DFT results

| Compound | Space group | Case | Functional | Remark | E_vac − EF [eV] |
|---|---|---|---|---|---|
| ZrPtGe₂ (1 0 0) surface | Pmn2₁, no. 31 | 6.2 Å film | PBE | - | 4.35 |
| NiSi | - | film, in (100) orientation,, about 8 Å thick | LDA | - | 4.89 |
| α2-Ti₃Ga (0001) surface | - | 11.5 Å film | r²SCAN | - | 4.14 |
| TiS₂ | P3̄m1, no. 164 | 2D sheet, 4 layers | r²SCAN | - | 5.93 |
| Te | - | film, in (001) orientation,, about 10 Å thick | PBE | - | 4.45 |
| ordered W₀.₆Mo₀.₄ (0 1 0) surface | Fmmm, no. 69 | 9.0 Å film | PBE | - | 4.75 |
| SnCuO₂ | P4mm, no. 99 | 2D sheet, 3 layers | PBE+D3(BJ) | doubtful | 5.12 |
| ordered NiGe₀.₅Si₀.₅ (0 1 0) surface | Pmc2₁, no. 26 | 5.7 Å film | revPBE | - | 3.92 |